Calculated properties

| compound | space group | method | remark | result |
|---|---|---|---|---|
| AgO6Pb2Pu | R3, no. 146 | DFT-r2SCAN | - | abs(m_spin) on Pu (SOC) 1.13 μ_B |
| RhIrCuGe | F-43m | DFT-r2SCAN | metallic, and in good metals electrons carry most of the heat | bulk-to-shear modulus ratio 3.01; longitudinal sound velocity vL 5.10 km/s; transverse acoustic velocity 2.45 km/s; mean sound speed 2.75 km/s; TD 347 K; κL,min 1.0 W/mK |
| CuMg4Ni | P6_222, no. 180 | DFT-r2SCAN | - | avg. Bader charge (Mg) 1.36 e; avg. Bader charge (Ni) -2.83 e; avg. Bader charge (Cu) -2.63 e |
| AcS4U | C2/c, no. 15 | r2SCAN+rVV10 | - | electron DOS effective mass 3.8 m₀; effective density of states for electrons at room temperature 1.9e+20 per cm³; E(next same-spin CB) − E(lowest CB) 0.05 eV; m*_DOS,h 25 m₀; valence-band effective DOS at room temperature 3.2e+21 per cm³; VB1–VB2 splitting in the spin channel of the VBM 0.00 eV |